Computed values

We ran r²SCAN on the V_Ti–O complex in Ti2CN in I4_1/amd (remark: not checked against measurements; the lowest interstitial has a host atom off its site, which may take a high barrier to reach; in the undisturbed crystal it would dissolve less, bind to vacancies much more strongly and perhaps move faster) and found that its base-10 logarithm of the number of vacancies per host atom needed to bind half of the oxygen atoms at 100 °C is -55.8, its base-10 logarithm of the number of vacancies per host atom needed to bind half of the oxygen atoms at 400 °C is -30.9 and its base-10 logarithm of the number of vacancies per host atom needed to bind half of the oxygen atoms at 800 °C is -19.4.